Computed values

ZnTe (zinc telluride) in F-43m, interstitial manganese / DD-RSH-CAM (remark: the guest may have taken a host atom's site) / closest manganese–zinc distance, charge state +1 2.66 Å / closest manganese–zinc distance, charge state 0 2.61 Å